First-principles data

With r2SCAN+SOC, we obtain for a neutral C interstitial in MgWRh6 [P4/mmm] (32-atom cell) a density of states within about 0.4 eV of the Fermi energy of 0.681 states/eV per atom.
Calculations on the point defect Ge_Al in intermetallic LaCo4Al [P-6m2] (substituted fraction x = 1/6) with DFT (PBEsol) yield a substitution energy of -0.44 eV.
Calculations on Y4As2PSb [Cmmm] with r2SCAN meta-GGA yield a calculated bandgap of 0.00 eV.
Calculations on NaCoNi2O6 [C2/m] with HSE06 hybrid DFT yield an enthalpy of formation of -1.14 eV/atom.
With HSE06 hybrid DFT, we obtain for FeCoPtNi [R3m] (remark: doubtful: it includes the strain energy of another functional's geometry) an enthalpy of formation of -0.15 eV/atom.
Calculations on SnPb4S4Se [Cm] with r2SCAN+SOC yield a calculated minimum direct band gap of 0.187 eV.
With r2SCAN+D3(BJ), we obtain for the (11-20) surface plane of Ga2InBAs4 [R3m] (9.8 Å thin film) an EA of 4.14 eV.
Calculations on intermetallic V6MoMn [P4/mmm] with r2SCAN meta-GGA yield a calculated bandgap of 0.00 eV.